DFT results

* Cd2MgS3 [Imm2]: DFT (LDA) calculated minimum direct band gap 1.503 eV
* Ga3Al2As4Sb [R3m, rhombohedral]: HISS calculated minimum direct band gap 0.941 eV